We ran r²SCAN+U on Ca3Fe7O24Si6 [P1] and found that its B0 is 155 GPa.
When GaLa2Ni3 [P63/mmc] is calculated with r²SCAN, the B0 is 85 GPa.
We ran r²SCAN on Y3PtGa5 [P-62m] and found that its B0 is 96 GPa.
We ran r²SCAN on O9P3Rh [P-1] and found that its B0 is 27 GPa.
When Mg3N4SiSr [I41/a] is calculated with r²SCAN, the B0 is 129 GPa.
When InPt3Si4Y2 [P-4m2] is calculated with r²SCAN, the B0 is 144 GPa.
When LiTe2Ti [P-3m1] is calculated with r²SCAN, the B0 is 40 GPa.
When Cu2P2Sn [P-3m1] is calculated with r²SCAN, the B0 is 91 GPa.